According to B3LYP-D4/C-PCM, the Ge–H oxidation reaction of Ge(OH)3-H with the HO2⁻ ion in aqueous solution (extra explicit H2O: 3, etchant: 1 mol/L, reaction type: multistep oxidation) (remark: this method missed its lab check; ωB97M-V's barriers for Ge and SiGe are far above those from measured etch rates) has a rise in G at 25 °C evaluated between the same two points as the ωB97M-V barrier of 75.1 kJ/mol.